With DFT (r2SCAN), we obtain for CsK2BiF6 (#146) (at p = 1.5 GPa) (remark: doubtful: two programs disagree under PBEsol) a lattice constant c of 15.60 Å. Calculations on V4GeSn3 (#38) with DFT (r2SCAN) (remark: doubtful: two programs disagree under PBEsol) yield a lattice constant c of 11.65 Å. With DFT (r2SCAN), we obtain for CsAg2RhF6 (#148) (-0.8% strain applied along the [11-20] axis) a lattice constant c of 14.99 Å, a density of 5.323 g/cm³, a mean distance to the nearest neighbour of 2.152 Å, a shortest distance from Ag to its first shell of neighbours of 2.328 Å, a longest distance from Ag to its first shell of neighbours of 2.628 Å and a mean transverse strain of 0.368 %. Calculations on CrPdFe2Ni2 (#44) with DFT (r2SCAN) (remark: not the ground state) yield a lattice constant c of 6.553 Å and a mean distance from Ni to its 6 nearest neighbours of 2.388 Å.